[r²SCAN + harmonic transition-state theory] threefold-coordinated Si atom (O_3≡Si•) near the interface of SiO2 on polar 4H-SiC faces, 4.6 Å into the amorphous SiO2 from interface 1, the Si face, (0001), of 4H-SiC against SiO2, total charge 0, reaction: Si• + H2S → Si-SH + H (remark: one path at one site in one model; only H's modes are counted; no tunnelling; not checked against measurements): kinetic isotope effect on the forward rate, hydrogen over deuterium (at 125 °C) = 4.5, kinetic isotope effect on the forward rate, hydrogen over deuterium (at 400 °C) = 2.4, kinetic isotope effect on the reverse rate, hydrogen over deuterium (at 125 °C) = 1.4, kinetic isotope effect on the reverse rate, hydrogen over deuterium (at 400 °C) = 1.4